amorphous InGaZnO4 of low density (5.53 g/cm³), O atom (bonded to 1 In, 1 Ga and 1 Zn; 3.45 Å from the defect) at interstitial H (charge -1; as a hydroxyl; nearest metals In at 2.5 Å, Ga at 2.5 Å, Ga at 2.6 Å, Zn at 2.6 Å and In at 3.1 Å)
functional: HSE06 on r²SCAN geometries
remark: such values missed their lab check; a learned potential made the glass; metals trap two of the electrons, and in HSE06 such forms are almost never as stable as charge +1; includes a lasting rearrangement of the glass
C_Q (e²qQ/h) of ¹⁷O: 4.49 MHz